DFT results

| formula | case | method | remark | E_form from 0.5 perovskite-type SrTiO3 and 0.5 perovskite-type SrZrO3 [meV per formula unit] |
|---|---|---|---|---|
| SrTiO3/SrZrO3 superlattice (perovskite structure, (001) orientation) | 2 and 2 cation planes in turn, stress-free | DFT-PBEsol | not checked against measurements | 57.9 |